{"formula": "4H-SiC", "sg": "P63mc, hexagonal", "case": "nitrogen interstitial paired with titanium replacing silicon (N_i–Ti_Si), 4H polytype, charge 0, spin 1/2, on the quasi-cubic site of Si, about Cs symmetry, nucleus: C with 4 Si at 1.85 to 1.90 Å, 2.56 Å from the atom with the most spin, mean of 2 alike", "xc": "HSE06", "¹³C Fermi contact term a [MHz]": 19.7, "¹³C anisotropic hyperfine parameter b (A∥ = a + 2b) [MHz]": 3.74, "Voronoi spin population of the atom [electrons]": 0.033, "spin-up minus spin-down s occupation in the atom's PAW sphere [electrons]": 0.003, "integrated p spin density inside the atomic PAW sphere [electrons]": 0.018}